Within DFT-r2SCAN, C diffusion along the coincidence interface of Ru(0001) with β-Si3N4(0001) (periodic interface cell with 25:3 surface cells, 30° between the lattices, Si3N4 strain 2.6% × 2.6%) (remark: this method missed its lab check; an idealized interface) is found to have an energy of the substitutional C above the most stable state of C there of 1.38 eV and an energy of the interstitial C above the most stable state of C there of 0.00 eV.